{"compound": "wurtzite GaN", "space_group": "P63mc", "system": "Mn-for-Ga substitution complexed with a Zn-for-Ga substitution, q = +1, S = 1, approx. Cs point group", "method": "DD-PBE0 on HSE06 geometries", "N↑ − N↓ summed over all Ga atoms [electrons]": 0.10, "N↑ − N↓ summed over all Mn atoms [electrons]": 2.07, "N↑ − N↓ summed over all N atoms [electrons]": -0.17, "N↑ − N↓ summed over all Zn atoms [electrons]": 0.01}